RPA+ on r²SCAN's orbitals predicts that P(i) diffusion in CdTe (zinc-blende, q=-1) (remark: In r2SCAN, at the highest saddle, a mostly filled level lies 0.28 eV above the host's conduction edge, so with that method's gap the defect may not hold this charge there; this method missed its lab check) has a 3D migration barrier of 0.58 eV.

HSE06 gives Mg migration by the vacancy mechanism in BN (F-43m) (zinc-blende, on B's site, paired with a vacancy of B, charge -4) (remark: The guest and the vacancy have formal charges of one sign, so they may repel, and be kept together only by the definition) a 3D migration barrier of 3.23 eV and a highest saddle-point energy for solute jumps of 0.60 eV.

HSE06 gives Ru(i) diffusion in C (diamond-cubic, q=0, unpaired electrons: 2) (remark: If the spin changes on the way, to 0 unpaired electrons, the barrier in r2SCAN could be as low as 4.01 eV; If the spin changes on the way, to 0 unpaired electrons, the barrier in HSE06 could be as low as 3.85 eV; r2SCAN's value in the smaller cell, where this and the later corrections are taken, differs from the larger cell's by 0.27 eV) a 3D migration barrier of 4.27 eV.

r2SCAN gives Pd migration by the interstitial mechanism in Si (Fd-3m) (diamond-cubic, charge 0) a 3D migration barrier of 0.16 eV.

r2SCAN predicts that Au(i) diffusion in SrTiO3 (#140) (tetragonal, q=+3) (remark: r2SCAN's barrier changed by -0.31 eV from the smaller supercell to the larger, so it may not be converged in the cell's size) has a 3D migration barrier of 2.95 eV.

r2SCAN gives Mn(i) diffusion in Si2N2O (#36) (orthorhombic, q=0, unpaired electrons: 3) (remark: In HSE06 the form with 5 unpaired electrons is 0.12 eV lower, and its own barrier is 0.47 eV) a migration energy barrier along the [0 0 1] direction of 0.50 eV, an upper bound on the migration barrier in the (1 0 0) plane of 2.61 eV and an upper limit of the migration energy for three-dimensional diffusion of 3.11 eV.

r²SCAN on a learned potential's paths gives O diffusion via vacancies in Ca2MgWO6 (#14) (ion charge: -2, path: the easiest) a migration barrier Em of 1.36 eV.

HSE06 on a learned potential's paths predicts that Na diffusion via vacancies in NaCd4P3 (#166) (ion charge: 1, path: the easiest) has a migration barrier Em of 0.71 eV.